{"formula": "TiAl (titanium aluminide)", "sg": "No. 123", "case": "L1_0 structure, (110) plane stretched equally in both in-plane directions, free to relax along its normal", "xc": "r²SCAN", "remark": "past the first instability in r2SCAN", "ε_zz at ε_xx = ε_yy = 6% [%]": -3.3, "ε_zz at ε_xx = ε_yy = 8% [%]": -4.1, "ε_zz at ε_xx = ε_yy = 10% [%]": -4.8, "ε_zz at ε_xx = ε_yy = 12% [%]": -5.5, "ε_zz at ε_xx = ε_yy = 14% [%]": -6.1, "ε_zz at ε_xx = ε_yy = 16% [%]": -6.8}
{"formula": "fluorinated monoclinic HfO2(-111), with 18.3 F per nm²", "case": "one impact of a neutral 50 eV Ne atom, incident along the normal, aimed at a point 0.1 Å from the highest Hf atom, on a line that passes 0.54 Å from F 1.8 Å above the top and 0.10 Å from Hf at the top, slab at 0 K, depths below the host's highest atom, negative above it", "xc": "r2SCAN molecular dynamics", "remark": "one trajectory, not a mean", "rise in potential energy 263.6 fs into the simulation [eV]": 17.27}
{"formula": "β-Si₃N₄(0001) with 6.0 NH₂/nm² and 6.0 NH/nm²", "case": "band of the antisymmetric N-H stretch of weakly hydrogen-bonded NH2 bonded to Hf and Si (the higher in wavenumber of 2 such; one mode per cell) at the reacting site after the step N-H* + N-Hf(NH2)3* → (N)2Hf(NH2)2* + NH3 (earlier: HfCl4 binds at N-H and loses Cl as HCl, then NH3 replaces the grafted group's Cl with NH2, releasing HCl (three times)), 1.5 nm² supercell", "xc": "GGA-PBEsol", "remark": "such values missed their lab check in r2SCAN+rVV10; the product may have lower forms", "harmonic frequency [1/cm]": 3470}
{"formula": "amorphous oxide with a metal composition of In:Ga:Zn = 2:3:1", "case": "metal atom (of those within 4 Å) whose 1s level changes most at an O vacancy (charge +2)", "xc": "r2SCAN ΔSCF", "remark": "not checked against measurements; a learned potential made the glass; some sites include a lasting rearrangement of the glass", "1σ width of the Ga 2p core-level shift (CLS) distribution for the 18 sites where that species is Ga [eV]": 0.37, "1σ width of the In 3d core-level shift (CLS) distribution for the 14 sites where that species is In [eV]": 0.35, "1σ width of the Zn 2p core-level shift (CLS) distribution for the 4 sites where that species is Zn [eV]": 0.41}
{"formula": "gas-phase reaction (C5H5)Rh(CH2CHCHCH2) + CH₃CH₂OH → Rh(CH₂CHCHCH₂)(CH₃CH₂O) + cyclopentadiene", "xc": "r2SCAN-D4//ωB97X-D3(BJ)", "remark": "the same calculation in ωB97M-V missed its lab check on activation energies; the saddle lies below the separated products", "ΔH‡ (298 K, singlet path, vs. separated reactants) [kJ/mol]": 104.4}
{"formula": "reaction of 1,3-cyclohexadiene (chd*) to cyclo[CH₂CHCHCHCHCH]* + H* on I-covered Mo(110) with 5.3 I per nm²", "case": "1.12 nm² cell, chd: 1,3-cyclohexadiene", "xc": "optB88-vdW//rev-vdW-DF2", "remark": "the same calculation in rev-vdW-DF2 missed its lab check on clean surfaces' barriers; the layer rearranges into a higher form than its reference, and a lower one may exist; any barrier to entering the layer is left out", "saddle-point energy with respect to the gaseous reactant [eV]": -0.02}
{"formula": "an adlayer of acac on Ir(100)", "case": "1.86 nm² cell, acac: acetylacetonate", "xc": "optB88-vdW//rev-vdW-DF2", "remark": "not checked against measurements; at best metastable in rev-vdW-DF2; lies above a mixture of thinner and denser layers in rev-vdW-DF2", "adlayer formation energy per adsorbate at 3.8 nm⁻², from CH₄(g), H₂O(g) and H₂(g) [eV]": 4.36}
{"formula": "tetragonal (P42/nmc) ZrO₂ co-doped with 6.25 at.% Y and 3.12 at.% W (cation basis)", "case": "zero pressure, one Zr₂₉Y₂WO₆₄ SQS", "xc": "GGA-PBEsol", "remark": "the same calculation in r2SCAN+rVV10 missed its lab check", "average clamped static dielectric constant": 42.9, "smallest principal component of the clamped static dielectric tensor": 22.8, "intermediate principal clamped static permittivity ε^S": 52.1, "largest principal static dielectric constant at fixed strain": 53.9}
{"formula": "bilayer of HfSSe (S-Hf-Se from the bottom) on GaSe with its upper layer shifted 5/12 of the cell's long diagonal from AbbA AcB stacking", "case": "labels start at the bottom plane, anions in upper case, common lattice imposed by strain, AbbA BaC falls at 1/3", "xc": "r2SCAN+rVV10", "remark": "not checked against measurements", "E − E(AbbA BaC) [meV per unit cell]": 5.75, "interlayer spacing d (between the facing atomic planes) [Å]": 3.272, "out-of-plane potential difference (top minus bottom, in vacuum) [mV]": -92.3}
{"formula": "thermal ALD of CuAl on Al/Cu-terminated η2-CuAl(001) (axes b < c < a) from [Cu(iPr-amd)]2, then Al(CH3CH(CH2)CH3)3", "case": "doses: 10 Pa for 2 s then 100 Pa for 10 s, with 5 s purges, iPr-amd: N,N'-diisopropylacetamidinate", "xc": "a mean-field microkinetic model on optB88-vdW//rev-vdW-DF2 (worse than guessing on published processes)", "remark": "this model missed its lab check; growth from the precursor alone may be false; the precursor already loosens a ligand as it lands; the model has no sink for the precursor's carbon, so any that stays limits growth; no growth of CuAl, with solid C favoured; that may be false, as this functional puts deposition too far uphill; the co-reactant alone keeps depositing its own metal; a gap in growth may be false, as a full layer can jam in the model", "net Al GPC at 200 °C [atoms/nm²]": 0.00, "net Cu GPC at 200 °C [atoms/nm²]": 0.00}
{"formula": "an interstitial O2 molecule in amorphous Ga-Zn oxide (Ga:Zn = 2:1)", "case": "mean over sites beside voids", "xc": "HISS + transition-state theory with r2SCAN prefactors", "remark": "a learned potential made the glass; not checked against measurements; it may sooner change its charge at most sites; a lower hop is often missed; one hop doesn't show how mobile it is", "log₁₀(k/s⁻¹) of the lowest-barrier O₂ migration hop at 100 °C, q = 0": -10.1, "log₁₀(k/s⁻¹) of the lowest-barrier O₂ migration hop at 250 °C, q = 0": -3.9, "log₁₀(k/s⁻¹) of the lowest-barrier O₂ migration hop at 400 °C, q = 0": -0.4}
{"formula": "4H-silicon carbide", "sg": "No. 186", "case": "Al–C complex (Al_{Si}–C_{Si}), 4H polytype, charge 0, spin 1/2, on the quasi-cubic site of Si and the quasi-cubic site of Si, about C1 symmetry, nucleus: Si with 4 C at 1.86 to 1.94 Å, 1.94 Å from the atom with the most spin", "xc": "HSE06", "remark": "the isotropic part lacks core polarization", "²⁹Si Fermi contact term [MHz]": 23.3, "axial component b of the ²⁹Si hyperfine tensor (A∥ = a + 2b) [MHz]": -0.46}
{"formula": "monoclinic HfO2(001) between Ti3AlC(001) electrodes", "case": "Al atom (bonded to 8 Ti at 2.63 to 2.84 Å and 1 Nb at 2.65 Å; bonded to the added Nb; 0.3 Å into the electrode from the electrode's outer plane) at Nb on Hf's site (2.2 Å into the monoclinic HfO2(001) from the electrode's outer plane) in a stack", "xc": "PBEsol ΔSCF on r2SCAN geometries", "remark": "atoms' shifts narrowly missed their lab check; one small model of the interface; the stack's own moments are left out", "Al 2p BE (vs. E_F, calibrated to one measured line) [eV]": 71.66}
{"formula": "InGaAs₂", "case": "struck In lattice atom, CuAu-ordered zinc blende, PKA bonded to 4 As, 144-atom supercell, 0 K, recoil ≈3° off [100], 56° from the nearest bond direction, impact parameter 1.9 Å to the As atom 4.5 Å ahead", "xc": "r2SCAN molecular dynamics", "remark": "not checked against measurements", "E_stored (relaxed defects, E_PKA = 18.8 eV) [eV]": 5.25, "E_stored (relaxed defects, E_PKA = 20.6 eV) [eV]": 5.25}
{"formula": "Ti₂AlN", "sg": "No. 194", "case": "Zn diffusing by the vacancy mechanism, occupying the Al lattice site, associated with a missing Al atom", "xc": "r²SCAN", "m_Zn at the TS [Bohr magnetons]": 0, "transition-state relaxation volume [Å^3]": 2.2, "minimum Zn-Ti distance at the transition state [Å]": 2.81, "minimum Zn-Al distance at the transition state [Å]": 2.92}
{"formula": "amorphous oxide with a metal composition of In:Ga:Zn = 2:1:2", "case": "In atom (bonded to 6 O; to 5 O without the defect; 2.91 Å from the defect) at an O vacancy (charge +2; the missing O was bonded to 2 In and 1 Zn; nearest metals In at 2.3 Å, Zn at 2.6 Å, Zn at 2.8 Å, In at 2.9 Å and Zn at 3.2 Å)", "xc": "r²SCAN", "remark": "not checked against measurements; a learned potential made the glass; without the cell's charged background, about 0.2 eV higher per unit of positive charge; with the core hole its sign may differ", "initial-state contribution to the In 1s binding energy shift from the average over In atoms in the defect-free film [eV]": 0.33, "initial-state In 1s core-level shift (CLS) from the same atom's binding energy in the pristine structure [eV]": 0.02}
{"formula": "amorphous InGaZnO₄ with a low mass density of 5.24 g cm⁻³", "case": "O atom (bonded to 1 In, 1 Ga and 2 Zn; 2.61 Å from the defect) at an O vacancy with one H 2.1 Å away (charge -1; as H on metal; the missing O was bonded to 2 Ga and 1 Zn; the metals nearest to the vacant site are Ga at 1.4 Å, Ga at 1.4 Å, Zn at 1.9 Å, Ga at 3.8 Å and In at 3.8 Å)", "xc": "LAK on r2SCAN geometries", "remark": "such values missed their lab check; a learned potential made the glass; metals trap two of the electrons, and in HSE06 such forms are almost never as stable as charge +1", "¹⁷O quadrupolar coupling constant C_Q [MHz]": 2.31}
{"formula": "bare RuAl(110)", "case": "ordered monolayer of the carboxylic acid C11H5F17O2 (R-COOH → RCOO* + ½ H2, R = 1H,1H,2H,2H-perfluorodecyl), 3.19 molecules per nm², 2 per cell", "xc": "optB88-vdW on rev-vdW-DF2 geometries", "remark": "this kind of calculation missed its lab check; r2SCAN+rVV10's magnetism here may be an artefact; such changes were mostly too negative; noisy by about 0.05 eV", "work-function modification Δϕ due to the coating [eV]": 0.94}
{"formula": "amorphous In-Ga mixed oxide with a molar In-to-Ga ratio of 1:1", "case": "O atom (bonded to 1 In and 2 Ga; 2.49 Å from the defect) at an O vacancy holding two H (charge 0; as two H on metals; the missing O was bonded to 3 Ga; nearest metals Ga at 1.6 Å, Ga at 2.1 Å, Ga at 2.4 Å, In at 3.3 Å and Ga at 3.4 Å)", "xc": "HSE06 on r2SCAN geometries", "remark": "such values missed their lab check; a learned potential made the glass; includes a lasting rearrangement of the glass", "¹⁷O quadrupolar coupling constant C_Q [MHz]": 6.10}
{"formula": "Ba:Hf₀.₅Zr₀.₅O₂ in the antipolar Pbca phase, 3.12 cation% Ba, with compensating V_O on 1.56% of O sites", "case": "in-plane cell vectors of the polar phase's (111) plane scaled by +1% biaxial strain, own orientation of lowest energy, one special quasi-random Zr₁₆Hf₁₅BaO₆₃ cell", "xc": "r2SCAN+rVV10", "volume per cation [Å^3]": 34.21, "half the trace of the in-plane stress tensor (tensile positive) [GPa]": 4.6}
{"formula": "rutile GeO2", "sg": "P42/mnm", "case": "C on O's site, charge -1, 1 unpaired electron, no free-carrier scattering, averaged over directions", "xc": "HSE06 (partly with r2SCAN force constants) + T-matrix and Boltzmann transport", "remark": "the same calculation in r2SCAN missed its lab check on dopants that give free carriers; the defect's scattering is probably a little low; leaves out scattering by the defect's spin or reorientation", "defect concentration for a 10% reduction in lattice thermal conductivity at 300 K [per cm³]": 1.3e+20}
{"formula": "aqueous oxidation of the Ge-Si bond of GeH2-Si on an edge of a ten-atom cage cut from silicon and capped with H, as on a (100) face, with Si elsewhere (a cluster model of SiGe) by H2O2", "case": "3 additional explicit water molecules, 1 M etchant, stepwise oxidation", "xc": "B3LYP-D4/C-PCM", "remark": "this method missed its lab check; ωB97M-V's barriers for Ge and SiGe are far above those from measured etch rates", "G(top) − G(bottom) at 25 °C for the two points that set the ωB97M-V barrier [kJ/mol]": 134.5}
{"formula": "formation of SiH₂Br* and Br* from adsorbed SiH₂Br₂ on (010)-oriented ScSi with Sc/Si surface termination (Miller indices for c < a < b)", "xc": "r2SCAN+rVV10//rev-vdW-DF2", "remark": "the same calculation in rev-vdW-DF2 missed its lab check; an adsorbate has partly split; it probably has a faster way to split; no saddle was found on the path", "maximum energy along the proposed reaction path, relative to the adsorbed reactant [eV]": 0.00}
{"formula": "amorphous Ga-Zn mixed oxide with a molar Ga-to-Zn ratio of 1:1", "case": "O atom (neighbours Ga at 1.83 Å (which has 4 O), Zn at 1.94 Å (4 O), Zn at 1.99 Å (4 O)), sample 7, generated by quenching, no defect introduced, smeared by 1 eV, energy axis anchored to the peak position measured for ZnO", "xc": "LAK with a full core hole on r2SCAN geometries", "remark": "not checked against measurements; a learned potential made the glass", "oxygen K-edge photoabsorption cross section at peak 1 of 2 [Mb]": 1.15, "σ_peak (O K-edge, 2nd of 2 peaks) [Mb]": 0.47}